## S6TaTe2W3 (P-6m2), +3% biaxial strain in the (0001) plane, other dimensions held
PBE+D3(BJ) results
remark: doubtful
density of states within about 0.4 eV of the Fermi level: 0.249 states/eV per atom

## MgGa2P2 (magnesium gallium phosphide) (R-3m), on the lattice of MgGa2As2
WC results
density of states within about 0.2 eV of the Fermi level: 0.098 states/eV per atom

## Sn2Si4C5Ge (Cm), +6.75% shear strain between [010] and [100]
rev-vdW-DF2 results
density of states within about 0.4 eV of the Fermi level: 0.106 states/eV per atom
energy relative to the unstrained cell: 17.14 meV/atom
shear stress: 5.818 GPa

## EuCdZnP2 (europium cadmium zinc phosphide) (P3m1), +3% biaxial strain in the (11-20) plane
PW91 results
largest spin moment on one atom: 6.749 μB

## HfTi3Ge4Si4 (C2)
PET-OMat-S (machine-learned potential) results
lowest optical phonon at the zone centre (negative if imaginary): 80.08 cm⁻¹

## GeO8TiZr2 (Cm)
GLLB-SC results
mean electron mass: 1.99 m_e

## cubic AsGa, -2.4% biaxial strain in the (001) plane
PBE+D2 results
hole mass (harmonic mean over directions): 0.099 m_e
energy relative to the unstrained cell: 10.75 meV/atom
lab value: unstrained AsGa (zincblende, F-43m): hole mass 0.45 m_e

## Sc2AlN3 (scandium aluminum nitride) (Immm)
PBE results
static permittivity: 163.2

## BaSr2Sn3O9 (barium strontium tin oxide) (P4/mmm), +2.4% uniaxial strain along [110]
HSE06@PBE results
calculated smallest direct gap: 3.290 eV

## Li2HgPb intermetallic (P63/mmc), on the lattice of Li2MgPb
PET-OMat-S (machine-learned potential) results
remark: without LO-TO splitting
top optical phonon: 341 cm-1

## B2 MnNi
r2SCAN results
net moment: 2.33 μB/atom

## Cu2SnS3 (Cc)
SCAN results
calculated band gap: 0.00 eV